Computed values

1. hexagonal Co6Ge6Ti (P6/mmm), (10-11) face, 11.4 Å slab: PBE mean nearest-neighbour (NN) spacing 2.402 angstrom, film thickness measured between the outermost atomic centers 10.27 angstrom, minimum atomic pair distance r_min 2.284 angstrom
2. rhombohedral COY2 (R-3m), (10-10) face, 6.0 Å slab: PBEsol mean nearest-neighbour (NN) spacing 2.219 angstrom, film thickness measured between the outermost atomic centers 4.729 angstrom, minimum atomic pair distance r_min 2.143 angstrom
3. trigonal AlAsGa2Sb2 (P3m1), (11-20) face, 4.2 Å slab: r²SCAN mean nearest-neighbour (NN) spacing 2.507 angstrom, film thickness measured between the outermost atomic centers 2.886 angstrom, minimum atomic pair distance r_min 2.394 angstrom
4. hexagonal GePd2, (10-10) face, 11.6 Å slab: PBEsol mean nearest-neighbour (NN) spacing 2.484 angstrom, film thickness measured between the outermost atomic centers 9.938 angstrom, minimum atomic pair distance r_min 2.418 angstrom
5. pyrite-type CdS2 (Pa-3), (001) face, 6.3 Å slab: PBEsol mean nearest-neighbour (NN) spacing 2.263 angstrom, film thickness measured between the outermost atomic centers 4.581 angstrom, minimum atomic pair distance r_min 2.095 angstrom
6. L21 Fe2SnTi, (110) face, 6.3 Å slab: PBEsol mean nearest-neighbour (NN) spacing 2.529 angstrom, film thickness measured between the outermost atomic centers 4.802 angstrom, minimum atomic pair distance r_min 2.482 angstrom
7. GeS3Se3Sn5, free-standing 2D crystal: PBEsol mean nearest-neighbour (NN) spacing 2.589 angstrom, separation of the outermost nuclei along the surface normal 2.828 angstrom, lattice constant a 5.842 angstrom, cell length b 9.172 angstrom, average distance d_avg from Sn to the 3 nearest atoms 2.746 angstrom, average distance d_avg from Ge to the 3 nearest atoms 2.587 angstrom
8. Mg5ZnO6 (C2/m), (100) surface, 9.0 Å film: PBE mean nearest-neighbour (NN) spacing 2.048 angstrom, film thickness measured between the outermost atomic centers 7.562 angstrom, minimum atomic pair distance r_min 2.011 angstrom
9. cubic CTi2, (001) face, 4.3 Å slab: PBE mean nearest-neighbour (NN) spacing 2.094 angstrom, film thickness measured between the outermost atomic centers 2.338 angstrom, minimum atomic pair distance r_min 2.084 angstrom
10. tetragonal AsTa (I41md), (100) face, 6.8 Å slab: LDA mean nearest-neighbour (NN) spacing 2.535 angstrom, film thickness measured between the outermost atomic centers 5.549 angstrom, minimum atomic pair distance r_min 2.441 angstrom
11. trigonal GeSe2 (P-3m1), free-standing 2D crystal, 2-layer-thick film: PBE+D3(BJ) mean nearest-neighbour (NN) spacing 2.571 angstrom, separation of the outermost nuclei along the surface normal 8.971 angstrom, average interlayer spacing 5.932 angstrom
12. O2Zr, (100) surface slab, about 7 Å thick, with selenium in place of the outermost oxygen: PBE mean nearest-neighbour (NN) spacing 2.178 angstrom, separation of the outermost nuclei along the surface normal 8.219 angstrom, distance from a substituted site to the nearest host atom in the film 2.575 angstrom
13. alpha-GeTe (R3m), (11-20) surface, 8.3 Å film: PBEsol mean nearest-neighbour (NN) spacing 2.771 angstrom, film thickness measured between the outermost atomic centers 6.456 angstrom, minimum atomic pair distance r_min 2.769 angstrom
14. rhombohedral CoSb2Te4 (R-3m), free-standing 2D crystal, 2-layer-thick film: rev-vdW-DF2 mean nearest-neighbour (NN) spacing 2.841 angstrom, separation of the outermost nuclei along the surface normal 23.95 angstrom, average interlayer spacing 13.44 angstrom
15. Pt2Mo-type Ni2V, (001) face, 3.8 Å slab: PBEsol mean nearest-neighbour (NN) spacing 2.497 angstrom, film thickness measured between the outermost atomic centers 2.531 angstrom, minimum atomic pair distance r_min 2.497 angstrom
16. cubic NiSiTa (F-43m), (110) face, 4.0 Å slab: PBEsol mean nearest-neighbour (NN) spacing 2.361 angstrom, film thickness measured between the outermost atomic centers 2.074 angstrom, minimum atomic pair distance r_min 2.315 angstrom
17. CuP2 (P21/c), (001) surface, 13.9 Å film: PBE mean nearest-neighbour (NN) spacing 2.230 angstrom, film thickness measured between the outermost atomic centers 12.85 angstrom, minimum atomic pair distance r_min 2.165 angstrom
18. Ge5C (Imm2), (100) surface, 3.8 Å film: PBE mean nearest-neighbour (NN) spacing 2.093 angstrom, film thickness measured between the outermost atomic centers 3.044 angstrom, minimum atomic pair distance r_min 1.907 angstrom
19. hexagonal NTa2 (P-31m), (10-10) face, 4.6 Å slab: PBEsol mean nearest-neighbour (NN) spacing 2.036 angstrom, film thickness measured between the outermost atomic centers 2.958 angstrom, minimum atomic pair distance r_min 2.002 angstrom
20. tetragonal CoGa2 (P4/mmm), (001) face, 11.4 Å slab: PBE mean nearest-neighbour (NN) spacing 2.508 angstrom, film thickness measured between the outermost atomic centers 8.780 angstrom, minimum atomic pair distance r_min 2.506 angstrom
21. hexagonal HfZr (P-6m2), (11-20) face, 4.8 Å slab: PBE mean nearest-neighbour (NN) spacing 2.974 angstrom, film thickness measured between the outermost atomic centers 3.036 angstrom, minimum atomic pair distance r_min 2.939 angstrom
22. cubic Al2CoIr (Fm-3m), (110) face, 16.5 Å slab: PBEsol mean nearest-neighbour (NN) spacing 2.486 angstrom, film thickness measured between the outermost atomic centers 14.68 angstrom, minimum atomic pair distance r_min 2.412 angstrom
23. hexagonal NbSi2, (0001) face, 8.8 Å slab: PBEsol mean nearest-neighbour (NN) spacing 2.564 angstrom, film thickness measured between the outermost atomic centers 6.602 angstrom, minimum atomic pair distance r_min 2.541 angstrom
24. Si2Ta, (0001) surface slab, about 9 Å thick, with hafnium in place of the outermost tantalum: PBEsol mean nearest-neighbour (NN) spacing 2.595 angstrom, separation of the outermost nuclei along the surface normal 6.832 angstrom, distance from a substituted site to the nearest host atom in the film 2.671 angstrom